Computed values

tetragonal La₂Au₄InAl₃ (P4̄m2, #115) / r2SCAN meta-GGA / imaginary part of the dielectric constant due to interband transitions at 3 eV 7.6 / imaginary part of the dielectric constant due to interband transitions at 5 eV 7.9
orthorhombic SrCa₂Ga₃ (Cmmm, #65) / r2SCAN meta-GGA / strontium electric field gradient (V_zz) -1.10 ×10²¹ V/m² / (V_xx − V_yy)/V_zz at the Sr site 0.27 / Sr quadrupolar coupling constant C_Q (absolute value) 8.13 MHz / highest Sr NQR frequency 1.35 MHz / calcium electric field gradient (V_zz) 0.33 ×10²¹ V/m² / (V_xx − V_yy)/V_zz at the Ca site 0.16
tetragonal Zr₂Pd₃Zn (P4mm, #99) / r2SCAN meta-GGA / imaginary part of the dielectric constant due to interband transitions at 3 eV 15 / imaginary part of the dielectric constant due to interband transitions at 5 eV 13
tetragonal Ca₂Pd₃CuSn₄ (P4̄m2, #115) / r2SCAN meta-GGA / D(E_F) 0.41 per eV per atom
orthorhombic Sc₂Ir₃Al₉ (Cmcm, #63) / r2SCAN meta-GGA / D(E_F) 0.33 per eV per atom
Na2AmF6 (P-1) / r2SCAN meta-GGA / cell volume per atom 12 Å³/atom
cubic NaPuCl₆ (Fm3̄m, #225) / r²SCAN+U / first-neighbor distance r(Pu–Cl) 2.51 Å / first-neighbor distance r(Na–Cl) 2.81 Å
ZnPSeS2 (C2/m) / r²SCAN+rVV10 / ratio of bulk to shear moduli (K/G) 1.83 / longitudinal speed of sound 3.90 km s⁻¹ / sound velocity v_T (shear mode) 2.20 km s⁻¹ / average sound speed v_avg 2.44 km s⁻¹ / Debye temperature 264 K / lower limit of lattice thermal conductivity 0.61 W/mK
orthorhombic Cu₃CoO₆ (Cmmm, #65) / r²SCAN+U / net magnetization 0.1 μ_B/atom
triclinic HgC₃NH₄Br₂ (P1̄, #2) / r²SCAN+rVV10 shifted to the HSE06 gap / refractive index n at 57° from [010] (λ = 589 nm) 1.84 / RI at 589 nm (vibration direction 38° from a) 1.93 / refractive index n at 42° from [010] (λ = 589 nm) 2.13
Hf4Zn3Al (Pmm2) / r2SCAN meta-GGA / ρλ along the worst axis 35.1 ×10⁻¹⁶ Ω m²
monoclinic Fe₃RhIr₆ (P2₁/m, #11) / r2SCAN meta-GGA / average Bader volume of Fe 9.4 Å3 / average Bader volume of Rh 13.0 Å3 / average Bader volume of Ir 15.8 Å3
Sr2LaAu6 (P6/mmm) / r2SCAN meta-GGA / bulk modulus K 67 GPa
K4Au2IBr (P2/m) / r²SCAN+rVV10 / electron effective mass 0.52 m_e
monoclinic Au₉Sn (C2/m, #12) / r2SCAN meta-GGA / imaginary part of the dielectric constant due to interband transitions at 3 eV 8.2 / imaginary part of the dielectric constant due to interband transitions at 5 eV 5.1
trigonal Ba₃In₂TeO₉ (P3̄m1, #164) / r²SCAN shifted to the HSE06 gap / theoretical optical absorption onset relative to E_g 0.87 eV / photon energy at which the direct absorption coefficient reaches 10 μm⁻¹ 4.66 eV / coefficient of direct absorption for 589 nm light 0.86 per μm / maximum theoretical PV efficiency for a 0.5-micrometer-thick absorber (direct absorption only) 16.0 %
orthorhombic Sr₂Pd₅Cu₅ (Pmmm, #47) / r2SCAN meta-GGA / spectral width of the indefinite-permittivity range 0.00 eV / mean ε2 over 800–2500 nm (interband only, no Drude term) 24
cubic Cu₁₃MnSn₃S₁₆ (P4̄3n, #218) / r2SCAN meta-GGA / heat of formation -0.4 eV/atom
orthorhombic BaCuSn₂ (Cmcm, #63) / r2SCAN meta-GGA / D(E_F) 0.44 per eV per atom
hexagonal NbFeB₄ (P6/mmm, #191) / r2SCAN meta-GGA / average Bader volume of Nb 11.1 Å3 / average Bader volume of Fe 8.5 Å3 / average Bader volume of B 7.7 Å3
orthorhombic Zr₄AuC₂ (Cmcm, #63) / r2SCAN meta-GGA / 4d-projected electron count per Zr site in the occupied bands 2.9 / normalized first moment of the occupied Zr 4d projected density of states about E_F -2.33 eV / 5d-projected electron count per Au site in the occupied bands 9.4 / normalized first moment of the occupied Au 5d projected density of states about E_F -5.49 eV / 2p-projected electron count per C site in the occupied bands 3.3 / normalized first moment of the occupied C 2p projected density of states about E_F -2.84 eV
monoclinic C₁₀H₁₀Cu₃N₄O₁₂ (P2₁/c, #14) / r²SCAN+rVV10 shifted to the HSE06 gap / photon energy at which the direct absorption coefficient reaches 1 μm⁻¹ 3.65 eV / theoretical optical absorption onset relative to E_g 0.03 eV / photon energy at which the direct absorption coefficient reaches 10 μm⁻¹ 3.70 eV / coefficient of direct absorption for 589 nm light 0.00 per μm / maximum theoretical PV efficiency for a 0.5-micrometer-thick absorber (direct absorption only) 0.7 %
orthorhombic BaZnMnSe₃ (Cmcm, #63) / r²SCAN+rVV10 / energy above the convex hull 48 meV/atom / cohesive energy 3.93 eV/atom / ρ 5.57 g/cm3
La3Au5 (Fdd2) / r2SCAN meta-GGA / heat of formation -0.9 eV/atom